Q: What does ωB97X-D3(BJ) give for gaseous [(TaCl5)2]⁻ (doublet, anion of: tantalum pentachloride dimer)?
A: The r(Ta-Ta) is 3.822 angstrom and the shortest tantalum–chlorine distance is 2.306 angstrom.

Task: estimate the ωB97X-D3(BJ) result for gaseous [TaCl5]2 (name: tantalum pentachloride dimer).
Answer: r(Ta-Ta) 3.913 angstrom and shortest tantalum–chlorine distance 2.260 angstrom